Calculations on AuBiS<sub>2</sub> (Amm2, orthorhombic) with PET-OMat-S (machine-learned potential) yield a lowest optical phonon at the zone centre (negative if imaginary) of -38.64 cm⁻¹.